{"compound": "LaLiSb2", "space_group": "#129", "system": "-0.75% biaxial strain in the (001) plane", "method": "WC", "remark": "doubtful", "average DOS within approximately ±0.2 eV of the Fermi level [states/eV per atom]": 0.199}
{"compound": "As2S2Sc2Zr", "space_group": "#47", "system": "+1.5% biaxial strain in the (010) plane", "method": "rSCAN", "average DOS within approximately ±0.2 eV of the Fermi level [states/eV per atom]": 0.375}
{"compound": "Al5Ni2", "space_group": "#166", "system": "+0.8% biaxial strain in the (0001) plane", "method": "LAK", "average DOS within approximately ±0.2 eV of the Fermi level [states/eV per atom]": 0.328}
{"compound": "Ge2NiPd3Si2", "space_group": "#6", "system": "+1% biaxial strain in the (001) plane", "method": "PBE", "average DOS within approximately ±0.2 eV of the Fermi level [states/eV per atom]": 0.256, "E(ε) − E(0) [meV/atom]": 1.797, "average in-plane normal stress (+ tensile, − compressive) [GPa]": 1.831}
{"compound": "BaSrBi6", "space_group": "P4/mmm", "system": "-2% uniaxial strain along [100]", "method": "PBE", "remark": "doubtful", "average DOS within approximately ±0.2 eV of the Fermi level [states/eV per atom]": 0.546, "E(ε) − E(0) [meV/atom]": 0.368}
{"compound": "Bi2OSi2", "space_group": "#139", "system": "at 1 GPa", "method": "PBE", "average DOS within approximately ±0.2 eV of the Fermi level [states/eV per atom]": 0.357}
{"compound": "CoNi2Pt", "space_group": "#10", "method": "r2SCAN", "average DOS within approximately ±0.2 eV of the Fermi level [states/eV per atom]": 0.860, "average band velocity magnitude at E_F [10⁵ m/s]": 3.256, "spin polarization ratio near the Fermi energy [%]": -64.46, "maximum atom-resolved spin moment [μB]": 1.982}
{"compound": "AlRh4SbZr2", "space_group": "#166", "system": "+2% biaxial strain in the (0001) plane, other dimensions held", "method": "PBEsol", "average DOS within approximately ±0.2 eV of the Fermi level [states/eV per atom]": 0.471, "E(ε) − E(0) [meV/atom]": 16.51, "average in-plane normal stress (+ tensile, − compressive) [GPa]": 7.703}
{"compound": "TiCr3O6", "space_group": "R3", "method": "LDA", "average DOS within approximately ±0.2 eV of the Fermi level [states/eV per atom]": 0.418, "spin polarization ratio near the Fermi energy [%]": -91.12, "maximum atom-resolved spin moment [μB]": 2.934}
{"compound": "NiAs-type niobium(II) sulfide", "space_group": "#194", "method": "PBEsol", "average DOS within approximately ±0.2 eV of the Fermi level [states/eV per atom]": 1.315, "average band velocity magnitude at E_F [10⁵ m/s]": 2.889}
{"compound": "AgAs2CuEu2", "space_group": "#187", "method": "PBEsol", "remark": "doubtful", "average DOS within approximately ±0.2 eV of the Fermi level [states/eV per atom]": 0.796, "spin polarization ratio near the Fermi energy [%]": 94.95}
{"compound": "EuGaO3", "space_group": "C2/m", "system": "-1.6% uniaxial strain along [100]", "method": "PBEsol", "average DOS within approximately ±0.2 eV of the Fermi level [states/eV per atom]": 0.886, "spin polarization ratio near the Fermi energy [%]": 100, "maximum atom-resolved spin moment [μB]": 5.951, "E(ε) − E(0) [meV/atom]": 1.362, "uniaxial stress (tension positive) [GPa]": -1.942}
{"compound": "cubic hafnium(II) hydride", "method": "PBE", "average DOS within approximately ±0.2 eV of the Fermi level [states/eV per atom]": 0.411, "average band velocity magnitude at E_F [10⁵ m/s]": 2.804}
{"compound": "ordered W0.5Mo0.5N", "space_group": "#25", "system": "+1.5% uniaxial strain along [100]", "method": "LDA", "average DOS within approximately ±0.2 eV of the Fermi level [states/eV per atom]": 0.507, "average band velocity magnitude at E_F [10⁵ m/s]": 5.647, "E(ε) − E(0) [meV/atom]": 3.957, "uniaxial stress (tension positive) [GPa]": 8.371}
{"compound": "Pt3Se5Te", "space_group": "#8", "system": "-1.6% biaxial strain in the (010) plane", "method": "optB88-vdW", "average DOS within approximately ±0.2 eV of the Fermi level [states/eV per atom]": 0.260}
{"compound": "C2Cr4GaTl", "space_group": "#187", "method": "r2SCAN", "average DOS within approximately ±0.2 eV of the Fermi level [states/eV per atom]": 0.888}
{"compound": "HfIr2Si4Ti", "space_group": "#6", "system": "-1% uniaxial strain along [010]", "method": "rVV10", "average DOS within approximately ±0.2 eV of the Fermi level [states/eV per atom]": 0.564, "E(ε) − E(0) [meV/atom]": 0.564, "uniaxial stress (tension positive) [GPa]": -1.168}
{"compound": "CNNbW", "space_group": "#156", "system": "+0.75% biaxial strain in the (0001) plane", "method": "PBE", "average DOS within approximately ±0.2 eV of the Fermi level [states/eV per atom]": 0.146, "E(ε) − E(0) [meV/atom]": 2.901, "average in-plane normal stress (+ tensile, − compressive) [GPa]": 5.692}
{"compound": "TaCrMoC3", "space_group": "P3m1", "system": "+2% biaxial strain in the (0001) plane", "method": "PW91", "average DOS within approximately ±0.2 eV of the Fermi level [states/eV per atom]": 0.447, "spin polarization ratio near the Fermi energy [%]": -3.95, "maximum atom-resolved spin moment [μB]": 2.003}
{"compound": "C5Ta4Zr", "space_group": "#166", "system": "at 10 GPa", "method": "PBEsol", "average DOS within approximately ±0.2 eV of the Fermi level [states/eV per atom]": 0.270}
{"compound": "Ir2PtNiSi4", "space_group": "Pm", "method": "LAK", "average DOS within approximately ±0.2 eV of the Fermi level [states/eV per atom]": 0.227}
{"compound": "Co7Ir3", "space_group": "#156", "method": "r2SCAN", "average DOS within approximately ±0.2 eV of the Fermi level [states/eV per atom]": 0.864, "spin polarization ratio near the Fermi energy [%]": -37.67, "maximum atom-resolved spin moment [μB]": 2.027}
{"compound": "PdPtSTe", "space_group": "#160", "method": "r2SCAN+rVV10", "average DOS within approximately ±0.2 eV of the Fermi level [states/eV per atom]": 0.537, "average band velocity magnitude at E_F [10⁵ m/s]": 5.756}
{"compound": "elemental gallium-II", "space_group": "#220", "method": "revPBE+D3(BJ)", "average DOS within approximately ±0.2 eV of the Fermi level [states/eV per atom]": 0.398}